Computed values

ordered Sn0.375Si0.125Ge0.5 (Amm2)
functional: DFT (PBE)
average distance d_avg from Si to the 6 nearest atoms: 2.892 Å

Sn2SiGeSe8 (P-1)
functional: DFT (PBEsol)
average distance d_avg from Si to the 6 nearest atoms: 2.514 Å

ordered Sn0.75Si0.25O2 (Immm)
functional: DFT (r2SCAN)
average distance d_avg from Si to the 6 nearest atoms: 1.841 Å

ZnSiO3 (C2/m)
functional: DFT (PBE)
average distance d_avg from Si to the 6 nearest atoms: 1.838 Å